Simulation summary

Task: estimate the GGA-PBEsol result for a (1 0 0)-oriented surface of orthorhombic Co1 Cu1 Si2 (space group #31) (10.2 Å thick layer).
Answer: work function 4.65 eV

Task: estimate the r²SCAN result for a two-dimensional structure of niobium diselenide (biaxial strain ε∥ = +0.5%).
Answer: DOS near EF (about ±0.4 eV) 0.691 states/eV per atom

Task: estimate the r²SCAN result for a sheet of Ge2PBr.
Answer: EA 4.32 eV

Task: estimate the GGA-PBE result for chalcopyrite ZnGeP2 (space group I-42d).
Answer: lattice parameter a 5.496 Å, c 10.83 Å, mass per unit volume 4.059 g/cc, average nearest-neighbour interatomic distance 2.363 Å and average bond length from Ge to its 4 closest atoms 2.357 Å
Experiment gives ZnGeP2 (I-42d) a = 5.467 Å and a density of 4.17 g/cm³ (chalcopyrite).

Task: estimate the rSCAN result for LuGa3 (space group Pm-3m) (remark: doubtful: the k-mesh, or the interpolation on it, may be too coarse).
Answer: DOS near EF (about ±0.4 eV) 0.331 states/eV per atom

Q: What does r2SCAN+rVV10 give for ε-HfH2 (space group I4/mmm)?
A: The DOS near EF (about ±0.4 eV) is 0.183 states/eV per atom.

Task: estimate the HSE06@PBE result for a (0 1 0)-oriented surface of monoclinic hafnia (space group #14) (10.3 Å thick layer).
Answer: E_vac − E_VBM 4.86 eV

Task: estimate the GGA-PBEsol result for a (11-20)-oriented surface of trigonal Al2 Ni1 (space group #164) (7.0 Å thick layer).
Answer: work function 4.32 eV

Task: estimate the GGA-PBE result for a (0 1 0)-oriented surface of monoclinic Nb1 O4 V1 (space group #14) (9.4 Å thick layer).
Answer: magnetization M 0.33 μB/atom

Task: estimate the GGA-PBEsol result for Hf2ZrIn3C6 (space group P2/m).
Answer: ΔEf 0.39 eV per atom

Task: estimate the PBE+D3(BJ) result for rhombohedral Se2 Sn1 Zn1 (space group #160) (remark: without LO-TO splitting).
Answer: highest optical phonon frequency at Γ 242 1/cm

Task: estimate the r2SCAN+D3(BJ) result for a two-dimensional structure of alpha-bismuth(III) telluride (2 monolayers).
Answer: cleaving energy 0.32 J m⁻²